Computed values

Within HSE06 (partly with r2SCAN force constants) + T-matrix and Boltzmann transport, a tellurium-for-antimony substitution (Te_Sb) in gallium antimonide GaSb (charge state +1, free-carrier scattering neglected, defect concentration 1 × 10²⁰ cm⁻³, T = 300 K, RTA) (remark: the same calculation in r2SCAN missed its lab check on dopants that give free carriers; the defect's scattering is probably a little low) is found to have a frequency at which the cumulative κ_L reaches 50% of its total of 1.2 THz and a phonon mean free path (MFP) at which cumulative κ reaches 50% of the total of 650 nm.

A phosphorus-for-oxygen substitution (P_O) in wurtzite BeO (P6₃mc, #186) (charge state -1, free-carrier scattering neglected, defect concentration 1 × 10²⁰ cm⁻³, T = 300 K, RTA) was studied in PBEsol (partly with r2SCAN force constants) + T-matrix and Boltzmann transport (remark: the same calculation in r2SCAN missed its lab check on dopants that give free carriers; the defect's scattering is probably a little low; the change in the bonds probably reaches beyond the atoms calculated), where its frequency at which the cumulative κ_L reaches 50% of its total equals 7.4 THz and its phonon mean free path (MFP) at which cumulative κ reaches 50% of the total equals 60 nm.

Within r2SCAN + T-matrix and Boltzmann transport, a tungsten-for-indium substitution (W_In) in cubic In₂O₃ (In position of site symmetry C2, defect charge +3, defect density 1E20/cm³, 300 K, BTE-RTA, electron-phonon scattering not included) (remark: this method missed its lab check on dopants that give free carriers; the defect's scattering is probably a little low) is found to have a frequency at which the cumulative κ_L reaches 50% of its total of 1.2 THz and a phonon mean free path (MFP) at which cumulative κ reaches 50% of the total of 170 nm.

Within HSE06 (partly with r2SCAN force constants) + T-matrix and Boltzmann transport, La on Si's site in 4H-SiC (P63mc) (4H polytype, quasi-cubic (k) Si site, charge -1, no free-carrier scattering, 1e20 defects/cm³, 300 K, relaxation-time approximation) (remark: the same calculation in r2SCAN missed its lab check on dopants that give free carriers; the defect's scattering is probably a little low; from a small supercell, whose images affect the defect strongly) is found to have a frequency at which the cumulative κ_L reaches 50% of its total of 5.6 THz and a phonon mean free path (MFP) at which cumulative κ reaches 50% of the total of 94 nm.

Within PBEsol (partly with r2SCAN force constants) + T-matrix and Boltzmann transport, an oxygen-for-phosphorus substitution (O_P) in B3 AlP (q = +1, O relaxed off-site, no electron–phonon scattering, defect density 1e20 cm⁻³, T = 300 K, relaxation time approximation) (remark: the same calculation in r2SCAN missed its lab check on dopants that give free carriers; the defect's scattering is probably a little low) is found to have a frequency at which the cumulative κ_L reaches 50% of its total of 2.0 THz and a phonon mean free path (MFP) at which cumulative κ reaches 50% of the total of 270 nm.

Within PBEsol (partly with r2SCAN force constants) + T-matrix and Boltzmann transport, Li on Ga's site in wurtzite GaN (P63mc) (charge -2, no free-carrier scattering, 1e20 defects/cm³, 300 K, relaxation-time approximation) (remark: the same calculation in r2SCAN missed its lab check on dopants that give free carriers; the defect's scattering is probably a little low) is found to have a frequency at which the cumulative κ_L reaches 50% of its total of 2.1 THz and a phonon mean free path (MFP) at which cumulative κ reaches 50% of the total of 700 nm.

A tungsten-for-silicon substitution (W_Si) in zinc blende GeSi (RTA solution at 300 K, ordered approximant, uncharged defects at 1 x 10^20/cm3, 2 unpaired e⁻ per defect) was studied in HSE06 (partly with r2SCAN force constants) + T-matrix and Boltzmann transport (remark: the same calculation in r2SCAN missed its lab check; leaves out scattering by the defect's spin or reorientation; from a small supercell, whose images affect the defect strongly; the real, disordered material conducts heat much less well), where its frequency at which the cumulative κ_L reaches 50% of its total equals 1.4 THz and its phonon mean free path (MFP) at which cumulative κ reaches 50% of the total equals 290 nm.

Within PBEsol (partly with r2SCAN force constants) + T-matrix and Boltzmann transport, Ge on As's site in zinc-blende GaAs (F-43m) (charge -1, no free-carrier scattering, 1e20 defects/cm³, 300 K, relaxation-time approximation) (remark: the same calculation in r2SCAN missed its lab check on dopants that give free carriers; the defect's scattering is probably a little low; the change in the bonds probably reaches beyond the atoms calculated) is found to have a frequency at which the cumulative κ_L reaches 50% of its total of 1.6 THz and a phonon mean free path (MFP) at which cumulative κ reaches 50% of the total of 240 nm.